Computed values

Formula & Space group & Theory & Result \\
\hline
vanadium disulfide (VS₂) & No. 164 & MS1 & DOS within ~0.4 eV of E_F 0.585 states/eV per atom \\
MoPtPd & No. 44 & DFT-r2SCAN & volume 15.0 Å³ per atom \\
Cd₄Ag & No. 87 & MS-PBEl & DOS within ~0.4 eV of E_F 0.327 states/eV per atom \\
Ca₂Pt₂Zn & No. 71 & DFT (LDA) & DOS within ~0.4 eV of E_F 0.388 states/eV per atom \\